When a (010)-oriented HfIn2 surface (Cmmm) (slab thickness = 6.7 Å) is calculated with HSE (remark: doubtful), the density of states N(E) averaged over approximately EF ± 0.2 eV is 0.420 states/eV per atom.
When a (110) film of ZrRhCuIn (~9 Å thick, outermost Cu replaced by Au) is calculated with r²SCAN, the density of states N(E) averaged over approximately EF ± 0.2 eV is 0.651 states/eV per atom.
We ran HSE on a (100)-oriented Pt6Ni2Al surface (C2/m) (slab thickness = 8.1 Å) and found that its density of states N(E) averaged over approximately EF ± 0.2 eV is 0.313 states/eV per atom, its spin polarization around the Fermi energy is -13.49 % and its maximum local spin moment is 1.454 μ_B.
When a (11-20)-oriented Au2SnSb surface (R3m) (slab thickness = 10.3 Å) is calculated with r²SCAN (remark: doubtful), the density of states N(E) averaged over approximately EF ± 0.2 eV is 0.368 states/eV per atom.
We ran r2SCAN+SOC on a (100)-oriented TiMo2Ga2 surface (P4/mbm) (slab thickness = 10.0 Å) and found that its density of states N(E) averaged over approximately EF ± 0.2 eV is 0.720 states/eV per atom.
When La3Co2Ga3 (C2/m) is calculated with r²SCAN, the density of states N(E) averaged over approximately EF ± 0.2 eV is 0.513 states/eV per atom.
We ran rev-vdW-DF2 on a (100)-oriented YRh2Zn2 surface (P4/mbm) (slab thickness = 14.4 Å) and found that its density of states N(E) averaged over approximately EF ± 0.2 eV is 0.420 states/eV per atom.
We ran GGA-PBEsol on a (10-10) film of La3RuIn (ca. 13 Å thick, in the ordered crystal's own setting, outermost La sites occupied by Lu) and found that its density of states N(E) averaged over approximately EF ± 0.2 eV is 0.858 states/eV per atom.
When the (010) surface of MoRhP (Pnma) (7.8 Å film) is calculated with r2SCAN+rVV10, the density of states N(E) averaged over approximately EF ± 0.2 eV is 0.920 states/eV per atom.
When a (001)-oriented Mg2La3In4 surface (C2/m) (slab thickness = 17.2 Å) is calculated with DFT-LDA, the density of states N(E) averaged over approximately EF ± 0.2 eV is 0.694 states/eV per atom.
We ran vdW-DF3-opt2 on Sc2HfIr2 (P-3m1) and found that its density of states N(E) averaged over approximately EF ± 0.2 eV is 0.588 states/eV per atom.
When a (110) film of Y5Te (~13 Å thick, outermost Y replaced by Lu) is calculated with HSE, the density of states N(E) averaged over approximately EF ± 0.2 eV is 0.991 states/eV per atom.
We ran HSE on Ta3Al (Cmcm) and found that its density of states N(E) averaged over approximately EF ± 0.2 eV is 0.320 states/eV per atom.
We ran GGA-PBEsol on a (100)-oriented NaNiO2 surface (Pmmn) (slab thickness = 7.0 Å) and found that its density of states N(E) averaged over approximately EF ± 0.2 eV is 0.660 states/eV per atom, its spin polarization around the Fermi energy is -55.22 % and its maximum local spin moment is 1.385 μ_B.
We ran HSE on a (001)-oriented A15 Mo surface (slab thickness = 5.6 Å) and found that its density of states N(E) averaged over approximately EF ± 0.2 eV is 1.073 states/eV per atom.
When a (110)-oriented NiB surface (I4_1/amd) (slab thickness = 6.2 Å) is calculated with HSEsol, the density of states N(E) averaged over approximately EF ± 0.2 eV is 0.255 states/eV per atom.
We ran HSE12s on a (10-10)-oriented NiZn2Al6 surface (P-62m) (slab thickness = 11.9 Å) and found that its density of states N(E) averaged over approximately EF ± 0.2 eV is 0.280 states/eV per atom.
When a (010)-oriented Sc5HfZn6 surface (Cmmm) (slab thickness = 14.0 Å) is calculated with r2SCAN+SOC, the density of states N(E) averaged over approximately EF ± 0.2 eV is 0.986 states/eV per atom.
When a sheet of LuHCl (R-3m) (2 layers) is calculated with vdW-DF-cx, the density of states N(E) averaged over approximately EF ± 0.2 eV is 0.150 states/eV per atom.
We ran DFT-LDA on a sheet of Ti2PSe2 (R-3m) (1L) and found that its density of states N(E) averaged over approximately EF ± 0.2 eV is 0.411 states/eV per atom.
When the (110) surface of Zn3Al (P4/mmm) (11.8 Å film) is calculated with r²SCAN, the density of states N(E) averaged over approximately EF ± 0.2 eV is 0.307 states/eV per atom.
When a (11-20)-oriented SrPtAl2 surface (R-3m) (slab thickness = 10.8 Å) is calculated with MGGAC (remark: doubtful), the density of states N(E) averaged over approximately EF ± 0.2 eV is 0.655 states/eV per atom.
When a (110)-oriented PtIn5 surface (I4/mcm) (slab thickness = 10.5 Å) is calculated with vdW-DF-C09, the density of states N(E) averaged over approximately EF ± 0.2 eV is 0.532 states/eV per atom.
We ran HSE03 on a (10-10)-oriented hexagonal close-packed Ba surface (slab thickness = 3.8 Å) and found that its density of states N(E) averaged over approximately EF ± 0.2 eV is 2.378 states/eV per atom.
We ran r²SCAN on a (100)-oriented UAsTe surface (P4/nmm) (slab thickness = 4.1 Å) (remark: doubtful: the cell isn't fully relaxed) and found that its density of states N(E) averaged over approximately EF ± 0.2 eV is 0.860 states/eV per atom, its spin polarization around the Fermi energy is 89.45 % and its maximum local spin moment is 2.630 μ_B.
We ran GGA-PBEsol on a (110)-oriented Ba4SbS2 surface (Cmcm) (slab thickness = 8.9 Å) and found that its density of states N(E) averaged over approximately EF ± 0.2 eV is 0.747 states/eV per atom.
We ran r²SCAN on a (0001)-oriented TiW3 surface (R-3m) (slab thickness = 3.7 Å) (remark: doubtful) and found that its density of states N(E) averaged over approximately EF ± 0.2 eV is 0.846 states/eV per atom.
When the (010) surface of Sc4SbBi3 (P2/c) (8.3 Å film) is calculated with GGA-PBEsol, the density of states N(E) averaged over approximately EF ± 0.2 eV is 0.460 states/eV per atom.
We ran GGA-PBEsol on a (100)-oriented YScCr2O8 surface (I-4m2) (slab thickness = 10.4 Å) and found that its density of states N(E) averaged over approximately EF ± 0.2 eV is 0.601 states/eV per atom, its spin polarization around the Fermi energy is 98.75 % and its maximum local spin moment is 1.076 μ_B.
When a (100)-oriented Ba4LaO5 surface (I4) (slab thickness = 8.5 Å) is calculated with HSEsol, the density of states N(E) averaged over approximately EF ± 0.2 eV is 0.180 states/eV per atom.
We ran GGA-PBEsol on a (10-10)-oriented La6ZnBi2 surface (P-62m) (slab thickness = 22.4 Å) and found that its density of states N(E) averaged over approximately EF ± 0.2 eV is 1.506 states/eV per atom.
We ran HSE on a (0001)-oriented Pd3Se2 surface (R32) (slab thickness = 5.2 Å) and found that its density of states N(E) averaged over approximately EF ± 0.2 eV is 0.544 states/eV per atom.